H at the grain boundary of a Σ13 (510)[001] symmetric tilt bicrystal of bcc Mo, interstitial, 1.32 solute atoms per nm² by LAK + Landauer transport (remark: the same calculation in r2SCAN missed its lab check on pure metals' clean boundaries; may not be converged) => solute-induced increase in specific grain boundary resistance -0.041 fΩ m², resistance-area product 0.584 fΩ m², average probability of electron reflection 41.0 %, G/A (Landauer) 0.7025 ×10¹⁵ S/m²
interstitial O solute at the asymmetric 53° boundary with planes (12 -10 -2 3) and (-4 -6 10 13) in hcp Ru, site ranked 3 of 161 from the most stable by a learned potential, 0.77 solute atoms per nm² by PBEsol + Landauer transport (remark: the same calculation in r2SCAN missed its lab check on pure metals' clean boundaries) => solute-induced increase in specific grain boundary resistance 0.006 fΩ m², resistance-area product 0.794 fΩ m², mean electron reflection probability, (12 -10 -2 3)-grain side 52.0 %, mean electron reflection probability, (-4 -6 10 13)-grain side 59.2 %, G/A (Landauer) 0.7007 ×10¹⁵ S/m²